First-principles data

* orthorhombic AlInN2 (Pmn2_1): sX-LDA computed smallest direct gap 1.772 eV; vs measured: Al0.5In0.5N (alloy, wurtzite, P63mc): optical gap 2.56 eV (film, sputtered on sapphire, degenerate n-type 10^20-10^21 cm-3, Burstein-Moss shifted)
* Mg2Cd3S5 (R3m): HSE06 hybrid DFT computed smallest direct gap 2.696 eV
* rhombohedral AlBN2 (R3m), +0.75% strain applied along the [0001] axis: DFT-LDA computed smallest direct gap 3.765 eV
* Ca4PTe2Cl (I4/mmm): LDA (VWN) computed smallest direct gap 1.603 eV